Computed values

compound	space group	functional	remark	result
YCrP₂O₈	P3̄m1	r2SCAN+U	-	ΔE_f -2.8 eV/atom
ZnPd₂Ti	Fm3̄m	DFT-r2SCAN	-	shear modulus of elasticity 34.7 GPa; elastic modulus (E) 97.5 GPa; Poisson's ratio (μ) 0.40; D_calc 9.20 g/cm^3; bulk modulus −V(∂P/∂V) 169 GPa; universal anisotropy factor A_U 7.1
GaV₄C₂S	P6̄m2	DFT-r2SCAN	-	N(E_F) 0.65 per eV per atom
PdCo₃Cu₂Se₈	R3m	DFT-r2SCAN	-	N(E_F) 0.52 per eV per atom
CuNi₁₅Ge₄	P4/mmm	DFT-r2SCAN	-	average Ni Bader charge -0.06 e; average Cu Bader charge 0.04 e; average Ge Bader charge 0.22 e
Mn₂CoBa₃O₉	C2/m	r2SCAN+U	-	calculated band gap 1.5 eV
LaCuSi	P-6m2	DFT-r2SCAN	-	resistivity–mean free path product along the worst axis 40.7 ×10⁻¹⁶ Ω m²
Ga₆V₅Nb	P2/m	DFT-r2SCAN	-	ΔE_f -0.3 eV/atom
SiO2	Cmc21	DFT-r2SCAN	-	electron density-of-states effective mass 0.60 m_0; effective density of states in the conduction band at 300 K 1.2e+19 cm^-3; energy separation to the next conduction band 1.07 eV; hole effective mass m_h* 8.0 m_0; valence band DOS mass 7.3 m_0; valence-band effective DOS at 300 K 4.9e+20 cm^-3
Cu₂Pt₃Co	Cmmm	DFT-r2SCAN	-	Co-site μ_spin magnitude (incl. SOC) 2.23 μB
Zr10CrSb5	I422	DFT-r2SCAN	metallic, and in good metals electrons carry most of the heat	ratio of bulk modulus to shear modulus 2.00; longitudinal wave velocity 5.06 km/s; speed of sound (transverse waves) 2.77 km/s; Debye-averaged speed of sound 3.09 km/s; θ_Debye 329 K; minimum lattice thermal conductivity 0.75 W/(m·K)
C₁₁H₁₀ClN₃O	P1̄	r2SCAN+rVV10	-	per-atom electron population of the occupied C(2p) states 2.8; centre of gravity of the occupied C 2p states with respect to the top of the valence band -4.71 eV; per-atom electron population of the occupied H(1s) states 0.7; centre of gravity of the occupied H 1s states with respect to the top of the valence band -4.98 eV; per-atom electron population of the occupied O(2p) states 4.6; centre of gravity of the occupied O 2p states with respect to the top of the valence band -2.91 eV
BaAl2GeS6	P1	r2SCAN+SOC	-	SOC-induced valence-band spin splitting 9 meV; conduction-electron spin splitting 3 meV
LaVN3	P1	r2SCAN shifted to the HSE06 gap	-	principal refractive index at 589 nm (axis inclined 32° to c) 3.29; principal refractive index at 589 nm (42° from a) 3.77; principal refractive index at 589 nm (50° from a) 4.06
GaCu₆O₈	Fm3̄m	DFT-HSE06	-	magnitude of the largest Cu magnetic moment within atomic spheres 0.69 μB; magnitude of the largest O magnetic moment within atomic spheres 0.20 μB
Nb5VMn4	P4/mmm	DFT-r2SCAN	-	shear modulus of elasticity 92.7 GPa; elastic modulus (E) 243 GPa; Poisson's ratio (μ) 0.31; D_calc 8.40 g/cm^3; bulk modulus −V(∂P/∂V) 212 GPa; universal anisotropy factor A_U 0.53